With PBEsol, we obtain for 6-atom Ag cluster on clean Ge(100), p(2×2) asymmetric-dimer reconstruction (lowest-energy geometry found, no chemical reaction with the support) (remark: the same calculation in r2SCAN+rVV10 missed its lab check; may include a change of the surface itself) an energy per atom to break the cluster up completely into isolated adatoms on the surface of 0.55 eV.
With transition-state theory on r²SCAN+rVV10, we obtain for the etch step (*O)3Si(OH) + HF(g) + NH3(g) → (*O)3SiF + H2O(g) + NH3(g) (HF replacing OH, with NH3 as the proton's relay) on OH-covered amorphous SiO2 (4.1 nm⁻²) (one Si at the site coordinated before the step to O at 1.60, 1.63, 1.64 and 1.64 Å, 1.45 nm² simulation cell) (remark: this method missed its lab check on barriers; a higher saddle may lie on the way; one patch of a glass that a learned potential made; one site of one small amorphous model; the products lie above the transition state; the surface is metastable, as it has a lower form) a log10 of the kinetic constant in s⁻¹ for the adsorbed molecule passing over the barrier at 25 °C of -2.6, a log10 of the kinetic constant in s⁻¹ for the adsorbed molecule passing over the barrier at 250 °C of 3.9 and a log10 of the kinetic constant in s⁻¹ for the adsorbed molecule passing over the barrier at 600 °C of 7.4.
Calculations on SrNi2Ge2 (space group I4/mmm, #139) (after r2SCAN structural relaxation) with r²SCAN+SOC yield a ρλ along the a axis at constant λ of 9.23 ×10⁻¹⁶ Ω m², a ρ₀λ product along c (constant mean free path approximation) of 15.1 ×10⁻¹⁶ Ω m² and a resistivity-mean free path product ρλ in the constant-λ approximation (from the orientationally averaged conductivity) of 10.6 ×10⁻¹⁶ Ω m².
With r²SCAN on r²SCAN+rVV10 geometries, we obtain for an Al atom (bonded to 3 Cl, and to 3 Rh of the surface) of intact adsorbed AlCl3 on pristine Rh(111) (areal coverage of 1.01 per square nanometer) (remark: at best metastable, as a reacted form is lower) a ground-state q_Bader(Al) of 2.26 e, a Bader charge on core-ionised Al, counting the hole's positive charge of 1.84 e and a gain in QTAIM electron population of the adsorbate due to the core hole (exaggerates the charge transfer) of 1.18.
Calculations on the gas-phase reaction InMe2(OiPr) + H2O → InMe2(OH) + iPrOH with transition-state theory on r²SCAN-D4//PBE0-D3(BJ) (remark: not checked against measurements; the saddle lies below the separated products; the reactants first form a complex; the barrier from the reactants' complex may be much higher; at the collision or kT/h limit) yield a common logarithm of the pseudo-unimolecular rate constant in s⁻¹ at 300 °C with the co-reactant at 100 Pa of 6.9 and a common logarithm of the pseudo-unimolecular rate constant in s⁻¹ at 400 °C with the co-reactant at 100 Pa of 6.9.
Calculations on an interstitial O2 molecule in amorphous In-Zn oxide (In:Zn = 2:1) (at a site beside a void where it rests at charge 0 as a triplet O2 molecule, with O bonded to no metal, and O bonded to Zn at 2.27 Å, Zn at 2.45 Å) with HISS (remark: a learned potential made the glass; not checked against measurements, and a related check on crystals missed; one site in one model) yield a U_eff of -0.04 eV.
With ωB97X-D3(BJ), we obtain for the gas-phase reaction Hf(MeCp)2(CH3)2 + SiH3OH → Hf(OSiH3)(MeCp)(CH3)2 + MeCpH (second reactant: a molecular model of a lone silanol, in its smallest model; surface modeled: silica; MeCpH: 1-methylcyclopentadiene) an activation entropy ΔS‡ at 298 K and 1 bar for the singlet pathway from isolated reactants of -171.0 J/(mol K) and a ZPE contribution to ΔH‡ relative to the separated reactants on the singlet surface of -10.8 kJ mol⁻¹.
Calculations on the aqueous cleavage of the Si-O bond of SiF3-OSO2OH (a cluster model of SiO2 in sulfuric acid) by F⁻ (1 M etchant, 3 more waters treated explicitly, associative channel) with ωB97M-V/SMD//B3LYP-D4 (remark: this method missed its lab check; the change with temperature is unreliable) yield a ΔG‡ at 80 °C (maximum rise in G from the reactants or any prior minimum) of 21.4 kJ mol⁻¹ and a log10 of the Eyring rate constant per bond (s⁻¹) at 80 °C and 1 M etchant of 9.7.
Calculations on an O atom (neighbours Ga at 1.86 Å (which has 4 O), Zn at 1.95 Å (4 O), In at 2.19 Å (5 O); H at 1.76 Å; 1.76 Å from the defect) with the most spin in its sphere at an O vacancy holding two H (charge +1; as two H on metals; the missing O was bonded to 2 In, 1 Ga and 1 Zn; nearest metals Ga at 1.7 Å, Zn at 2.0 Å, In at 2.6 Å, In at 2.9 Å and Ga at 3.1 Å) in amorphous InGaZnO4 of low density (5.53 g/cm³) with LAK on r²SCAN geometries (remark: a learned potential made the glass; the structure isn't a minimum in HSE06; this form is never the stable one in HSE06) yield a one-third of the trace of the ¹⁷O hyperfine tensor of -128 MHz, an oxygen-17 principal hyperfine parameter A of smallest magnitude of -79.0 MHz, an intermediate-magnitude principal component of the oxygen-17 hyperfine interaction of -81.0 MHz and a principal ¹⁷O HFCC (largest in magnitude) of -225 MHz.
With r²SCAN+rVV10, we obtain for monoclinic (P21/c) HfO2 with uncompensated vacancies on 1.56% of the O sites (clamped to the polar phase's (001) plane at -2% biaxial strain, in its own lowest orientation, Hf32O63 cell) (remark: not checked against measurements) a mean static relative permittivity at constant strain of 16.6, a static κ normal to the film at fixed strain, long axis out-of-plane, 2-fold axis in-plane of 14.3, an average ion-clamped dielectric constant ε∞ of 4.77, a lowest principal clamped static permittivity ε^S of 13.9, a median principal value of the static relative permittivity tensor, constant strain of 17.4 and a highest principal component of the static clamped-strain permittivity of 18.5.
Calculations on the bond scission of adsorbed CH3CHCHCH2 that gives CH2CHCHCH2* and H* on ruthenium (10-15) with harmonic transition-state theory on optB88-vdW//rev-vdW-DF2 (remark: the same calculation in rev-vdW-DF2 missed its lab check on barriers) yield a log₁₀ of the forward rate constant kf (s⁻¹) at 200 °C of 11.7, a log₁₀ of the forward rate constant kf (s⁻¹) at 300 °C of 11.9, a log₁₀ of the forward rate constant kf (s⁻¹) at 400 °C of 12.0 and a log10 of the backward rate constant in site⁻¹ s⁻¹ at 300 °C and unit coverages of 6.8.
With optB88-vdW//r²SCAN+rVV10, we obtain for Mo(CO)6 adsorbed on a full inhibitor layer of butanoic acid (bound by nPrCOOH → C4H7O* + O* + ½ H2; 3.9 per nm²), less one molecule per cell, on bare Mo(110) surface (1.54 nm² surface unit cell) (remark: not checked against measurements; it binds more strongly between the inhibitors) a molecular adsorption energy, E(surface + molecule) − E(surface) − E(molecule) of -0.73 eV.
With r2SCAN, we obtain for the Σ13 (320)[001] symmetric tilt grain boundary in diamond-cubic Si a largest interstitial site radius, taken to the nearest atomic centre rather than the atom's surface of 2.53 angstrom.
Calculations on the band of the antisymmetric C-H stretch of CH3 bonded to N (the highest in wavenumber of 3 such; one mode per cell) at the reacting site after the step N-H* + HfCp(NMe2)3 → N-Hf(C5H5)(NMe2)2* + HNMe2 on β-Si3N4(0001) with surface densities of 6.0 nm⁻² for NH2 and 6.0 nm⁻² for NH (1.5 nm² supercell) with r²SCAN+rVV10 (remark: such values missed their lab check in r2SCAN+rVV10; the product may have lower forms) yield an ω_harm of 3098 cm-1, a Morse estimate of the anharmonic vibrational wave number of 2970 cm-1 and a harmonic frequency with H replaced by D of 2290 cm-1.
Calculations on an N dangling bond (backed by two Si and one Ga) near the interface of Si3N4 on the polar faces of GaN (1.4 Å into the amorphous Si3N4 from interface 1, the Ga face, (0001), of GaN against Si3N4, total charge 0, reaction: N• + H2 → N-H + H) with RPBE + transition-state theory with a kT/h prefactor (remark: one path at one site in one model; not checked against measurements) yield a decadic logarithm of the forward rate constant in 1/s, corrected for zero-point energy, at 125 °C of 6.4, a decadic logarithm of the forward rate constant in 1/s, corrected for zero-point energy, at 400 °C of 9.3, a log10 of the ZPE-corrected reverse rate constant in s⁻¹ at 125 °C of 10.1 and a log10 of the ZPE-corrected reverse rate constant in s⁻¹ at 400 °C of 11.5.
With r2SCAN, we obtain for germanium (space group Fd-3m) substitutionally doped with indium to 2.0×10²⁰ atoms/cm³ (0.463 atomic percent) (neutral dopants in a periodic supercell, undoped r2SCAN lattice parameters, without SOC, CBM taken at L) (remark: not checked against measurements) an E(lowest split CBM level, doped) − E_CBM(undoped) of 0.011 eV, a spectral weight (split conduction band edge, lowest level) of 75 %, a shift with doping of the next-to-lowest level of the split conduction band minimum (CBM) of 0.055 eV and a spectral weight of the first excited sublevel of the split conduction band minimum (CBM) of 24 %.
With RPBE//r²SCAN+rVV10, we obtain for the reaction O-H* + SiMe3(NC4H8) → O-SiMe3* + pyrrolidine (first ligand exchange) on hydroxylated α-Al2O3(0001) surface (15.3 bridging OH nm⁻²) (surface cell area 1.37 nm²) (remark: r2SCAN+rVV10 missed its lab check on barriers) an activation energy with respect to the adsorbed reactant of 2.65 eV, a relative energy of the transition state (zero = separated reactants) of 3.11 eV, a ΔE‡_rev (adsorbed products) of 2.40 eV and an energetic span of the reaction path, desorption included (largest rise from any state to a later one) of 3.11 eV.
With r2SCAN, we obtain for an In atom (neighbours O at 2.06, 2.09, 2.10, 2.32 and 2.41 Å; nearest metal Ga at 3.03 Å; 2.15 Å from the defect) at an O vacancy (charge +1; the missing O was bonded to 3 In; nearest metals In at 2.0 Å, In at 2.1 Å, In at 2.5 Å, Zn at 3.4 Å and Ga at 3.5 Å) in amorphous phase of In-Ga-Zn-O with 2:3:1 cation stoichiometry (remark: a learned potential made the glass; this form is never the stable one in HSE06) a s-orbital spin population in the atom's PAW sphere of 0.030 electrons, a p contribution to the atom's net spin in its projector augmented-wave (PAW) sphere of 0.023 electrons and an on-site d spin population (PAW sphere) of 0.011 electrons.
Calculations on the gas-phase dissociative ionization e⁻ + Fe(CO)4(OH2) → Fe(CO)3(OH2) + CO⁺ + 2 e⁻ with ωB97M-V//ωB97X-D3(BJ) (remark: not checked against measurements; the double hybrid and the other functionals disagree) yield a 0 K thermochemical threshold energy of 15.07 eV.
Calculations on Rh3P2 (space group P-4m2, #115) with r²SCAN+rVV10//rev-vdW-DF2 (remark: not checked against measurements; has imaginary modes) yield a ΔHf(298 K) from Rh(s) and P(s, black), harmonic approximation of -0.757 eV/atom.
With r²SCAN ΔSCF, we obtain for V_O in zircon-type ZrSiO4 (charge 0, atom: Zr with 7 O at 2.11 to 2.28 Å, 2.3 Å from the defect) (remark: such values missed their lab check, which had only other elements) a Zr 3d core-level shift (CLS) referenced to the ideal bulk crystal of -0.51 eV, an initial-state term of ΔEB(Zr 3d) (defective minus perfect crystal) of -0.18 eV and a final-state term of the Zr 3d CLS (referenced to the defect-free bulk) of -0.33 eV.
With r²SCAN ΔSCF on r²SCAN+rVV10 geometries, we obtain for an N atom (bonded to C and N, and to Ti of the surface) of intact adsorbed benzotriazole on bare C54-TiSi2(001) (coverage 0.64 per nm²) (remark: its lab check passed, but had no case like this; the thin slab distorts; the surface is metastable, as it has a lower form) a N 1s core-level binding energy relative to EF (calibrated against one experimental peak) of 399.03 eV.
Calculations on the gas-phase dissociative ionization e⁻ + Si(NMe2)2(OEt) → Si(NMe2)2 + OEt⁺ (rearranged) + 2 e⁻ with ωB97M-V//ωB97X-D3(BJ) (remark: not checked against measurements) yield a 0 K thermochemical threshold energy of 9.00 eV.
Calculations on rutile TiO2 with 1 Al for Ti and 1 interstitial H in 16 formula units (lowest arrangement found, stress-free, space group P1, the ideal rutile cell's axes a ≤ b) with PBEsol on r²SCAN+rVV10 geometries (remark: not checked against measurements; the rutile cell can't hold a distortion that may lower it) yield a site-averaged aa component of the Ti Born effective charge tensor of 5.87 e, a mean Ti BEC along b of 6.02 e, a Born effective charge along c averaged over all Ti ions of 7.30 e, a site-averaged aa component of the Al Born effective charge tensor of 3.77 e, a mean Al BEC along b of 3.75 e and a Born effective charge along c averaged over all Al ions of 3.88 e.